With HSE06 ΔSCF, we obtain for a Ga atom (bonded to 4 O at 1.80 to 2.01 Å and 1 F at 2.04 Å; bonded to the added F; 5.3 Å into the amorphous InGaZnO4 from the interface) at an O vacancy with added F (charge +1; 6.3 Å into the amorphous InGaZnO4 from the interface) in a stack of amorphous InGaZnO₄ with an amorphous Al₂O₃ overlayer (remark: atoms' shifts narrowly missed their lab check; one small model of the interface) a Ga 2p core-level shift with respect to the mean binding energy in the interior of a-InGaZnO₄ without the defect of 0.51 eV. With LAK ΔSCF on r2SCAN geometries, we obtain for a Ga atom (with a share of the trapped electrons; neighbours O at 1.86, 1.88 and 1.91 Å; nearest metal Ga at 2.38 Å; 1.92 Å from the defect) at an O vacancy holding one H (charge -1; as H on metal; the missing O was bonded to 3 Ga; nearest metals Ga at 1.4 Å, Ga at 1.9 Å, Ga at 2.0 Å, Ga at 3.2 Å and Ga at 3.5 Å) in amorphous ternary oxide containing indium and gallium in a mole ratio of 1 to 5 (remark: not checked against measurements; a learned potential made the glass; metals trap two of the electrons, and in HSE06 such forms are almost never as stable as charge +1; without the cell's charged background, about 0.2 eV higher per unit of positive charge) a Ga 2p core-level binding energy shift relative to the Ga average in the defect-free film of -0.91 eV. Calculations on a random atom in amorphous InGaZnO_x (In/Ga/Zn molar ratio 1/3/2) (defect-free) with r2SCAN ΔSCF (remark: not checked against measurements; a learned potential made the glass) yield a mean Ga 2p binding energy of 16 sites minus that of all Ga atoms in the defect-free film of -0.05 eV, a lowest of 16 site-resolved gallium 2p binding-energy shifts, with the gallium mean in the defect-free film taken as zero of -0.54 eV, an E_b(Ga 2p, highest of 16 sites) − E_b(Ga 2p, defect-free film mean) of 0.33 eV, a 1-standard-deviation spread of the Ga 2p XPS chemical shift over 16 sites of 0.21 eV, a Ga 2p BE shift vs. the defect-free film's Ga mean (average of the 13 sites with 4 O as bonded neighbors) of -0.04 eV and a Ga 2p BE shift vs. the defect-free film's Ga mean (average of the 3 sites with 5 O as bonded neighbors) of -0.08 eV. With LAK ΔSCF on r2SCAN geometries, we obtain for a Ga atom (neighbours O at 1.87, 1.93, 1.95, 1.96 and 1.98 Å; nearest metal Zn at 2.87 Å) in amorphous InGaZnO_x (In/Ga/Zn molar ratio 2/1/3) (quenched sample no. 3, free of defects) (remark: not checked against measurements; a learned potential made the glass) a Ga 2p core-level binding energy shift relative to the Ga average in the defect-free film of -0.20 eV. Calculations on a Ga atom (neighbours O at 1.89, 1.90, 2.08 and 2.12 Å; H at 1.63 Å; nearest metal Ga at 2.96 Å; 1.63 Å from the defect) at an O vacancy holding one H (charge -1; as H on metal; the missing O was bonded to 2 Ga and 1 Zn; nearest metals Ga at 1.6 Å, Zn at 1.8 Å, Ga at 3.1 Å, Zn at 3.4 Å and Ga at 3.5 Å) in amorphous ternary oxide containing gallium and zinc in a mole ratio of 2 to 1 with HSE06 ΔSCF on r2SCAN geometries (remark: not checked against measurements; a learned potential made the glass; metals trap two of the electrons; without the cell's charged background, about 0.2 eV higher per unit of positive charge) yield a Ga 2p core-level binding energy shift relative to the Ga average in the defect-free film of 0.21 eV. With r2SCAN ΔSCF, we obtain for a Ga atom (with a share of the trapped electrons; neighbours O at 1.81, 1.98 and 2.02 Å; nearest metal Ga at 2.32 Å; 2.51 Å from the defect) at an O vacancy holding one H (charge -1; as H on metal; the missing O was bonded to 3 Ga; nearest metals Ga at 1.8 Å, Ga at 1.8 Å, Ga at 2.5 Å, Ga at 3.4 Å and Ga at 3.7 Å) in amorphous ternary oxide containing gallium and zinc in a mole ratio of 5 to 1 (remark: not checked against measurements; a learned potential made the glass; metals trap two of the electrons; without the cell's charged background, about 0.2 eV higher per unit of positive charge) a Ga 2p core-level binding energy shift relative to the Ga average in the defect-free film of -0.63 eV. Calculations on a Ga atom (neighbours O at 1.88, 1.88, 2.04 and 2.05 Å; H at 1.55 Å; nearest metal Ga at 2.89 Å; 1.55 Å from the defect) at an O vacancy holding one H (charge -1; as H on metal; the missing O was bonded to 3 Ga; nearest metals Ga at 1.5 Å, Ga at 1.8 Å, Ga at 2.2 Å, Ga at 3.3 Å and Ga at 3.4 Å) in Ga₂O₃ in the amorphous phase with LAK ΔSCF on r2SCAN geometries (remark: not checked against measurements; a learned potential made the glass; metals trap two of the electrons; without the cell's charged background, about 0.2 eV higher per unit of positive charge) yield a Ga 2p core-level binding energy shift relative to the Ga average in the defect-free film of -0.50 eV. Calculations on Ga_In–Si_In in cubic diindium trioxide (charge +1, on the In site with 6 O at 2.13 to 2.23 Å, atom: Ga with 5 O at 1.91 to 2.18 Å, part of the defect) with r2SCAN ΔSCF (remark: such values missed their lab check, which had only other elements) yield a Ga 2p XPS chemical shift vs. Ga on the In site (q = 0) of 0.27 eV, an initial-state Ga 2p binding-energy shift with respect to the Ga_In defect with charge 0 of 0.27 eV and a final-state component of the Ga 2p CLS (vs. Ga_In with q = 0) of 0.00 eV. Calculations on a Ga atom (neighbours O at 1.83, 1.85, 1.89 and 1.91 Å; nearest metal Ga at 3.04 Å; 3.76 Å from the defect) at an O vacancy (charge +2; the missing O was bonded to 1 In and 2 Ga; nearest metals In at 2.1 Å, Ga at 2.2 Å, Ga at 2.4 Å, Ga at 3.0 Å and Ga at 3.7 Å) in amorphous ternary oxide containing indium and gallium in a mole ratio of 1 to 2 with HSE06 ΔSCF on r2SCAN geometries (remark: not checked against measurements; a learned potential made the glass; includes a lasting rearrangement of the glass; without the cell's charged background, about 0.2 eV higher per unit of positive charge) yield a Ga 2p core-level binding energy shift relative to the Ga average in the defect-free film of 0.52 eV. With HSE06 ΔSCF on r2SCAN geometries, we obtain for a Ga atom (neighbours O at 1.82, 1.82 and 1.91 Å; H at 1.56 Å; nearest metal In at 3.01 Å; 1.56 Å from the defect) at an O vacancy holding one H (charge +1; as H on metal; the missing O was bonded to 2 In, 1 Ga and 1 Zn; nearest metals Ga at 1.7 Å, In at 2.2 Å, In at 2.3 Å, Zn at 2.7 Å and Ga at 3.2 Å) in amorphous In-Ga-Zn oxide (In:Ga:Zn = 3:1:1) (remark: not checked against measurements; a learned potential made the glass; includes a lasting rearrangement of the glass; without the cell's charged background, about 0.2 eV higher per unit of positive charge) a Ga 2p core-level binding energy shift relative to the Ga average in the defect-free film of 0.26 eV. With PBEsol ΔSCF on HSE06 geometries, we obtain for a Ga atom (bonded to 4 N at 1.93 to 1.95 Å; 3.0 Å from the defect's centre; 3.3 Å into the Al0.25Ga0.75N from the interface at the metal face (0001) of Al0.25Ga0.75N) at interstitial H (charge +1; 1.4 Å into the Al0.25Ga0.75N from the interface at the metal face (0001) of Al0.25Ga0.75N) in a stack of Al₀.₂₅Ga₀.₇₅N/Si₃N₄ heterostructure formed on the polar surfaces of Al₀.₂₅Ga₀.₇₅N (remark: atoms' shifts narrowly missed their lab check; one small model of the interface) a Ga 2p core-level shift (CLS) from the mean binding energy inside the Al₀.₂₅Ga₀.₇₅N in the absence of the defect of 0.23 eV, a ΔE_init(Ga 2p) relative to the mean binding energy inside defect-free Al₀.₂₅Ga₀.₇₅N of 0.22 eV and a Ga 2p core-level shift due to final-state screening, measured from the interior average of the Al₀.₂₅Ga₀.₇₅N with the defect absent of 0.01 eV. With r2SCAN ΔSCF, we obtain for a Ga atom (neighbours O at 1.86, 1.89 and 1.90 Å; H at 1.57 Å; nearest metal In at 3.00 Å; 1.57 Å from the defect) at an O vacancy holding one H (charge -1; as H on metal; the missing O was bonded to 2 In, 1 Ga and 1 Zn; nearest metals In at 1.7 Å, Ga at 2.0 Å, In at 2.4 Å, Zn at 2.7 Å and Zn at 3.4 Å) in reduced-density amorphous InGaZnO₄ (ρ = 4.75 g cm⁻³) (remark: not checked against measurements; a learned potential made the glass; it may ionize in a larger cell; metals trap two of the electrons, and in HSE06 such forms are almost never as stable as charge +1; without the cell's charged background, about 0.2 eV higher per unit of positive charge) a Ga 2p core-level binding energy shift relative to the Ga average in the defect-free film of 0.10 eV. With r2SCAN ΔSCF, we obtain for the metal atom (of those within 4 Å) whose 1s level changes most at an O vacancy (charge +2) in amorphous InGaZnO_x (In/Ga/Zn molar ratio 2/1/1) (remark: not checked against measurements; a learned potential made the glass; without the cell's charged background, about 0.2 eV higher per unit of positive charge; most sites include a lasting rearrangement of the glass) a site-averaged Ga 2p CLS (5 Ga sites, site BE minus mean Ga BE in the defect-free film) of 0.39 eV, a minimum Ga 2p core-level binding-energy shift over 5 Ga sites (relative to the Ga mean in the defect-free film) of -0.14 eV and a ΔBE(Ga 2p) relative to the Ga mean in the defect-free film (max of 5 Ga sites) of 0.94 eV. With r2SCAN ΔSCF, we obtain for Cu_Ga–V_As in ZB gallium monoarsenide (charge +1, atom: Ga with 3 As at 2.39 to 2.40 Å, 3.0 Å from the defect) (remark: such values missed their lab check, which had only other elements; one k-point can split like atoms by about 0.3 eV; less sure, as charge may have moved towards the hole) a Ga 2p core-level binding energy shift from the defect-free crystal of 0.80 eV and a final-state term of the Ga 2p CLS (referenced to the defect-free bulk) of -0.07 eV. With r2SCAN ΔSCF on HSE06 geometries, we obtain for a Ga atom (bonded to 4 O at 1.81 to 1.91 Å; 3.0 Å from the defect's centre; 2.1 Å into the amorphous In3GaZn2O8 from the interface) at an O vacancy (charge +2; 0.6 Å into the amorphous In3GaZn2O8 from the interface) in a stack of amorphous In₃GaZn₂O₈ with an amorphous Al₂O₃ overlayer (remark: atoms' shifts narrowly missed their lab check; one small model of the interface; includes a wider rearrangement of the stack; atoms move off their sites) a Ga 2p chemical shift relative to the same atom in the absence of the defect of 0.10 eV. With LAK ΔSCF on r2SCAN geometries, we obtain for a Ga atom (neighbours O at 1.84, 1.92, 1.95 and 2.11 Å; H at 1.66 Å; nearest metal Ga at 2.86 Å; 1.66 Å from the defect) at interstitial H (charge -1; as H on metal; nearest metals Ga at 1.7 Å, Zn at 1.9 Å, Ga at 2.5 Å, Ga at 2.6 Å and Ga at 3.2 Å) in amorphous InGaZnO_x (In/Ga/Zn molar ratio 1/4/1) (remark: not checked against measurements; a learned potential made the glass; usually not the lowest form at this charge; without the cell's charged background, about 0.2 eV higher per unit of positive charge) a Ga 2p core-level binding energy shift relative to the Ga average in the defect-free film of -0.52 eV. Calculations on a Ga atom (bonded to 3 N at 1.97 to 2.08 Å and 1 Ga at 2.66 Å; 1.8 Å from the defect's centre; 6.1 Å into the GaN from the interface at the Ga face (0001) of GaN) at an N vacancy (charge -1; 6.2 Å into the GaN from the interface at the N face (000-1) of GaN) in a stack of Al₀.₂₅Ga₀.₇₅N grown pseudomorphically on GaN(0001) with PBEsol ΔSCF on HSE06 geometries (remark: atoms' shifts narrowly missed their lab check; one small model of the interface; the alloy is an ordered stand-in) yield a Ga 2p core-level shift (CLS) from the mean binding energy inside the GaN in the absence of the defect of -0.78 eV, a ΔE_init(Ga 2p) relative to the mean binding energy inside defect-free GaN of -0.28 eV and a Ga 2p core-level shift due to final-state screening, measured from the interior average of the GaN with the defect absent of -0.50 eV. Calculations on a Ga atom (bonded to 1 O at 1.88 Å, 2 N at 1.91 Å and 1 F at 1.92 Å; bonded to the added F; 0.8 Å into the Al0.25Ga0.75N from the interface at the Ga face (0001) of Al0.25Ga0.75N) at an N vacancy with added F (charge 0; 0.6 Å into the Al0.25Ga0.75N from the interface at the Ga face (0001) of Al0.25Ga0.75N) in a stack of Al2O3 on Al0.25Ga0.75N(0001) with r2SCAN ΔSCF on HSE06 geometries (remark: atoms' shifts narrowly missed their lab check; one small model of the interface; the glass has partly ordered) yield a Ga 2p core-level shift (CLS) from the mean binding energy inside the Al₀.₂₅Ga₀.₇₅N in the absence of the defect of 1.11 eV. Calculations on a Ga atom (bonded to 3 O at 1.83 to 1.88 Å and 1 N at 1.87 Å; bonded to the added N; 1.0 Å into the amorphous In3GaZn2O8 from the interface) at N on O's site with added H (charge 0; 0.9 Å into the amorphous In3GaZn2O8 from the interface) in a stack of amorphous HfO2 on amorphous In3GaZn2O8 with r2SCAN ΔSCF on HSE06 geometries (remark: atoms' shifts narrowly missed their lab check; one small model of the interface) yield a Ga 2p chemical shift relative to the same atom in the absence of the defect of -0.11 eV. With r2SCAN ΔSCF, we obtain for a Ga atom (with a share of the trapped electrons; neighbours O at 1.87, 1.88 and 1.95 Å; nearest metal In at 2.68 Å; 1.64 Å from the defect) at an O vacancy (charge 0; the missing O was bonded to 1 In and 2 Ga; nearest metals Ga at 1.6 Å, In at 1.7 Å, Ga at 2.2 Å, Zn at 2.9 Å and In at 3.1 Å) in amorphous InGaZnO_x (In/Ga/Zn molar ratio 2/3/1) (remark: not checked against measurements; a learned potential made the glass) a Ga 2p core-level binding energy shift relative to the Ga average in the defect-free film of -0.39 eV. With r2SCAN ΔSCF, we obtain for a Ga atom (neighbours O at 1.86, 1.91, 1.91 and 2.00 Å; H at 1.77 Å; nearest metal In at 3.01 Å; 1.77 Å from the defect) at an O vacancy holding two H (charge 0; as two H on metals; the missing O was bonded to 1 In and 2 Ga; nearest metals Ga at 2.0 Å, Ga at 2.1 Å, In at 2.4 Å, In at 2.9 Å and Ga at 3.6 Å) in amorphous ternary oxide containing indium and gallium in a mole ratio of 2 to 1 (remark: not checked against measurements; a learned potential made the glass) a Ga 2p core-level binding energy shift relative to the Ga average in the defect-free film of 0.00 eV. With LAK ΔSCF on r2SCAN geometries, we obtain for a Ga atom (with a share of the trapped electrons; neighbours O at 1.87, 1.89 and 1.93 Å; nearest metal Zn at 2.43 Å; 4.1 Å from the defect) at interstitial H (charge -1; as a hydroxyl; nearest metals Ga at 2.3 Å, Zn at 2.4 Å, Zn at 2.6 Å, Zn at 2.7 Å and Zn at 3.0 Å) in amorphous ternary oxide containing gallium and zinc in a mole ratio of 1 to 2 (remark: not checked against measurements; a learned potential made the glass; metals trap two of the electrons, and in HSE06 such forms are almost never as stable as charge +1; includes a lasting rearrangement of the glass; without the cell's charged background, about 0.2 eV higher per unit of positive charge) a Ga 2p core-level binding energy shift relative to the Ga average in the defect-free film of -1.00 eV. Calculations on a Ga atom (with a share of the trapped electrons; neighbours O at 1.90, 1.91 and 1.98 Å; nearest metal Ga at 2.70 Å; 3.89 Å from the defect) at interstitial H (charge -1; as a hydroxyl; nearest metals In at 2.6 Å, In at 2.6 Å, In at 2.7 Å, In at 2.7 Å and In at 3.1 Å) in amorphous ternary oxide containing indium and gallium in a mole ratio of 3 to 1 with HSE06 ΔSCF on r2SCAN geometries (remark: not checked against measurements; a learned potential made the glass; metals trap two of the electrons, and in HSE06 such forms are almost never as stable as charge +1; includes a lasting rearrangement of the glass; without the cell's charged background, about 0.2 eV higher per unit of positive charge) yield a Ga 2p core-level binding energy shift relative to the Ga average in the defect-free film of -0.42 eV. Calculations on a Ga atom (neighbours O at 1.83, 1.87 and 1.88 Å; H at 1.58 Å; nearest metal In at 3.04 Å; 1.58 Å from the defect) at an O vacancy holding one H (charge -1; as H on metal; the missing O was bonded to 1 Ga and 3 Zn; nearest metals Zn at 1.7 Å, Ga at 2.1 Å, Zn at 2.5 Å, Zn at 2.8 Å and In at 2.8 Å) in amorphous InGaZnO_x (In/Ga/Zn molar ratio 2/1/2) with r2SCAN ΔSCF (remark: not checked against measurements; a learned potential made the glass; it may ionize in a larger cell; metals trap two of the electrons, and in HSE06 such forms are almost never as stable as charge +1; without the cell's charged background, about 0.2 eV higher per unit of positive charge) yield a Ga 2p core-level binding energy shift relative to the Ga average in the defect-free film of -0.27 eV. With LAK ΔSCF on r2SCAN geometries, we obtain for a Ga atom (with a share of the trapped electrons; neighbours O at 1.89, 1.95 and 1.96 Å; nearest metal Ga at 2.49 Å; 2.61 Å from the defect) at interstitial H (charge -1; as a hydroxyl; nearest metals Zn at 2.3 Å, Ga at 2.6 Å, In at 2.7 Å, In at 2.7 Å and In at 2.8 Å) in amorphous InGaZnO_x (In/Ga/Zn molar ratio 1/2/1) (remark: not checked against measurements; a learned potential made the glass; metals trap two of the electrons, and in HSE06 such forms are almost never as stable as charge +1; includes a lasting rearrangement of the glass; without the cell's charged background, about 0.2 eV higher per unit of positive charge) a Ga 2p core-level binding energy shift relative to the Ga average in the defect-free film of 0.03 eV. With HSE06 ΔSCF, we obtain for a Ga atom (bonded to 1 H at 1.83 Å and 4 N at 1.96 to 2.02 Å; bonded to the added H; 4.2 Å into the GaN from the interface at the N face (000-1) of GaN) at interstitial H (charge -1; 4.9 Å into the GaN from the interface at the N face (000-1) of GaN) in a stack of Al₂SiO₅/GaN(0001) interface (remark: atoms' shifts narrowly missed their lab check; one small model of the interface) a Ga 2p chemical shift relative to the same atom in the absence of the defect of -0.70 eV. Calculations on the point defect Si_P in zinc-blende gallium monophosphide (F4̄3m) (charge -1, atom: Ga with 1 Si at 2.35 Å and 3 P at 2.37 Å, 2.3 Å from the defect) with r2SCAN ΔSCF (remark: such values missed their lab check, which had only other elements; one k-point can split like atoms by about 0.3 eV) yield a Ga 2p core-level binding energy shift from the defect-free crystal of -0.75 eV, a Ga 2p initial-state CLS vs. defect-free bulk of -0.68 eV and a final-state term of the Ga 2p CLS (referenced to the defect-free bulk) of -0.07 eV. Calculations on a Ga atom (bonded to 4 N at 1.86 to 2.05 Å; 1.9 Å from the defect's centre; 1.5 Å into the GaN from the interface at the N face (000-1) of GaN) at an N dangling bond (backed by three Ga) (charge -1; 1.1 Å into the GaN from the interface at the N face (000-1) of GaN) in a stack of HfO2 on GaN(0001) with r2SCAN ΔSCF on HSE06 geometries (remark: atoms' shifts narrowly missed their lab check; one small model of the interface) yield a Ga 2p core-level shift (CLS) from the mean binding energy inside the GaN in the absence of the defect of -0.82 eV. Calculations on a Ga atom (with a share of the trapped electrons; neighbours O at 1.93, 1.96 and 2.00 Å; nearest metal In at 2.80 Å; 1.57 Å from the defect) at an O vacancy (charge 0; the missing O was bonded to 3 In and 1 Ga; nearest metals Ga at 1.6 Å, In at 2.1 Å, In at 2.6 Å, In at 2.6 Å and Ga at 3.6 Å) in amorphous In-Ga oxide (In:Ga = 1:1) with r2SCAN ΔSCF (remark: not checked against measurements; a learned potential made the glass) yield a Ga 2p core-level binding energy shift relative to the Ga average in the defect-free film of -0.09 eV. With HSE06 ΔSCF on r2SCAN geometries, we obtain for Ga_Zr–V_O in monoclinic zirconium(IV) oxide (charge -3, on the O site with 3 Zr at 2.05 to 2.16 Å, atom: Ga with 2 O at 1.89 to 2.46 Å and 1 Zr at 2.75 Å, part of the defect) (remark: such values missed their lab check, which had only other elements) a Ga 2p XPS chemical shift vs. Ga on the Zr site (q = -1) of -1.52 eV. With r2SCAN ΔSCF, we obtain for a Ga atom (neighbours O at 1.84, 1.84 and 1.88 Å; H at 1.65 Å; nearest metal In at 3.18 Å; 1.65 Å from the defect) at an O vacancy holding two H (charge 0; as two H on metals; the missing O was bonded to 2 In, 1 Ga and 1 Zn; nearest metals Zn at 1.7 Å, Ga at 2.0 Å, In at 2.8 Å, In at 2.8 Å and In at 3.2 Å) in amorphous In-Ga-Zn oxide (In:Ga:Zn = 3:2:1) (remark: not checked against measurements; a learned potential made the glass; includes a lasting rearrangement of the glass) a Ga 2p core-level binding energy shift relative to the Ga average in the defect-free film of 0.04 eV. Calculations on a Ga atom (bonded to 3 N at 1.98 to 2.06 Å and 1 Ga at 2.61 Å; 1.8 Å from the defect's centre; 6.1 Å into the GaN from the interface at the Ga face (0001) of GaN) at an N vacancy (charge -1; 6.0 Å into the GaN from the interface at the N face (000-1) of GaN) in a stack of Si3N4 on the polar faces of GaN with r2SCAN ΔSCF on HSE06 geometries (remark: atoms' shifts narrowly missed their lab check; one small model of the interface) yield a Ga 2p chemical shift relative to the same atom in the absence of the defect of -0.92 eV.